Computed values

formula & space group & system & method & result \\
\hline
Na$_2$BaSnTe$_4$ & I$\bar{4}$2m & - & r2SCAN+rVV10 & formation energy -1.06 eV/atom \\
diamond C(111) surface with 2/3 ML H and 1/3 ML CH$_3$ at a strain of −1% & - & - & r2SCAN & ionisation potential 2.93 eV \\
UTaO$_5$F & P$\bar{1}$ & orbitals: F O Ta U & r2SCAN+rVV10 & exfoliation energy 13.1 meV/Å²; share of F s at the top of a free layer's filled states 0.0 %; share of F p at the top of a free layer's filled states 1 %; share of O s at the top of a free layer's filled states 0.0 %; share of O p at the top of a free layer's filled states 64 %; share of Ta s at the top of a free layer's filled states 0.0 % \\
Cd$_2$ZnS$_3$ & Cmc2$_1$ & - & r2SCAN+rVV10 & density 4.66 g/cm³; energy above competing phases 3 meV/atom; cohesive energy 3.11 eV/atom \\